Simulation summary

Calculations on the MgTi4InN2 (11-20) surface (space group P-6m2) (7.6-Å-thick slab) with r2SCAN yield a calculated bandgap energy of 0.00 eV. Calculations on SiGeS4 (space group I41/a) with HSE06+D3(BJ) yield a calculated bandgap energy of 2.26 eV. With HISS, we obtain for Ag2CdGeSe3Te (space group Cm) a calculated bandgap energy of 1.05 eV. Calculations on the (10-10) surface of AuZn5 (space group P-62m) (4.1 Å film) with HSE06 yield a calculated bandgap energy of 0.00 eV.